First-principles data

trigonal Ge4TeSSe6 in P3m1, #156; DFT-LDA (remark: doubtful: the cell and its end members may not have kept one structure); energy of mixing ΔE_mix (reference states: Ge2SSe3 and Ge2TeSe3, both in space group P-3m1): 6.530 meV per atom